With r2SCAN+U, we obtain for BaMn(SO4)2 (C2/m, #12) an E_hull of 19 meV atom⁻¹ and a volumetric mass density of 3.64 g/cm³.